RbYb(SO$_4$)$_2$ (P2/c, #13) was studied in r2SCAN shifted to the HSE06 gap, where its refractive index at long wavelengths equals 1.58, its electronic permittivity equals 2.50, its refractive index at 589 nm equals 1.59, its birefringence at long wavelengths equals 0.055, its birefringence at 589 nm equals 0.060 and its Abbe number equals 64.
Within r2SCAN shifted to the HSE06 gap, SrZn2N2 (P-3m1) is found to have a calculated onset above band gap of 0.03 eV, an onset of direct absorption at 10 per μm of 3.02 eV, a direct absorption at 589 nm of 5.3 per μm and an efficiency of an ideal solar cell 0.5 μm thick by direct absorption of 28.2 %.